Calculated properties

Compound & Method & Remark & Result \\
\hline
cleavage of hydrogen from surface-bound CH2OH, with HCHO and H both staying adsorbed, on NiSi2(111) terminated by silicon & harmonic transition-state theory on rev-vdW-DF2 & this method missed its lab check on barriers & log10 of the forward rate constant in s⁻¹ (200 °C) 3.6; log10 of the forward rate constant in s⁻¹ (300 °C) 5.0; log10 of the forward rate constant in s⁻¹ (400 °C) 6.0; log10 of the backward rate constant in s⁻¹ (300 °C, per site at unit coverages) 2.9 \\
Mo(C2H4)Cl4* fragmentation step giving MoCl4* + C2H4* on an Mo(110) slab & harmonic transition-state theory on rev-vdW-DF2 & this method missed its lab check on barriers; no saddle was found on the path & log10 of the forward rate constant in s⁻¹ (200 °C) 8.8; log10 of the forward rate constant in s⁻¹ (300 °C) 10.2; log10 of the forward rate constant in s⁻¹ (400 °C) 11.2; log10 of the backward rate constant in s⁻¹ (300 °C, per site at unit coverages) 0.6 \\
surface reaction CH3C(O)CHCHC(CC)CC_ads → CH2C(O)CHCHC(CC)CC_ads + H_ads on single-crystal Ru(10-11) & harmonic transition-state theory on rev-vdW-DF2 & this method missed its lab check on barriers; the barrier may be far too high, as the path may not begin at the reactant's lowest pose & log10 of the forward rate constant in s⁻¹ (200 °C) 7.8; log10 of the forward rate constant in s⁻¹ (300 °C) 8.7; log10 of the forward rate constant in s⁻¹ (400 °C) 9.3; log10 of the backward rate constant in s⁻¹ (300 °C, per site at unit coverages) 4.1 \\
step in which adsorbed CH3C(O)CC(CH3)O and adsorbed O react to give adsorbed CH3C(O)CC(CH2)O and adsorbed OH on Ir(211) & harmonic transition-state theory on rev-vdW-DF2 & this method missed its lab check on barriers & log10 of the forward rate constant in s⁻¹ (200 °C, per site at unit coverages) -2.0; log10 of the forward rate constant in s⁻¹ (300 °C, per site at unit coverages) 0.4; log10 of the forward rate constant in s⁻¹ (400 °C, per site at unit coverages) 2.2; log10 of the backward rate constant in s⁻¹ (300 °C, per site at unit coverages) 2.0 \\
cleavage of chlorine from surface-bound MoO2Cl2, with MoO2Cl and Cl both staying adsorbed, on Mo3Si(110) terminated by silicon & harmonic transition-state theory on rev-vdW-DF2 & this method missed its lab check on barriers; it probably has a faster way to split & log10 of the forward rate constant in s⁻¹ (200 °C) 9.6; log10 of the forward rate constant in s⁻¹ (300 °C) 10.2; log10 of the forward rate constant in s⁻¹ (400 °C) 10.6; log10 of the backward rate constant in s⁻¹ (300 °C, per site at unit coverages) 8.3; log10 of the reaction probability per collision from the gas (300 °C) 0.0 \\
the reaction SiH2CH2CHCH2* → CH2CHCH2* + SiH2* on Co/Si-terminated CoSi2(110) & harmonic transition-state theory on optB88-vdW//rev-vdW-DF2 & the same calculation in rev-vdW-DF2 missed its lab check on barriers; the barrier may be too low, as DFT didn't follow the whole path; a much lower path may exist & log10 of the forward rate constant in s⁻¹ (200 °C) 2.3; log10 of the forward rate constant in s⁻¹ (300 °C) 4.5; log10 of the forward rate constant in s⁻¹ (400 °C) 6.0; log10 of the backward rate constant in s⁻¹ (300 °C, per site at unit coverages) 8.3 \\
reaction SiCH3* → CH3* + Si* on Si-terminated C54-TiSi2(111) & harmonic transition-state theory on optB88-vdW//rev-vdW-DF2 & the same calculation in rev-vdW-DF2 missed its lab check on barriers; the surface itself rearranges & log10 of the forward rate constant in s⁻¹ (200 °C) -1.2; log10 of the forward rate constant in s⁻¹ (300 °C) 1.2; log10 of the forward rate constant in s⁻¹ (400 °C) 2.9; log10 of the backward rate constant in s⁻¹ (300 °C, per site at unit coverages) 4.3 \\
elementary step MoO2I2* → MoO2I* + I* on Si-terminated MoSi2(10-11) (hexagonal phase) & harmonic transition-state theory on rev-vdW-DF2 & this method missed its lab check on barriers; it probably has a faster way to split & log10 of the forward rate constant in s⁻¹ (200 °C) 11.8; log10 of the forward rate constant in s⁻¹ (300 °C) 11.9; log10 of the forward rate constant in s⁻¹ (400 °C) 11.9; log10 of the reaction probability per collision from the gas (300 °C) 0.0 \\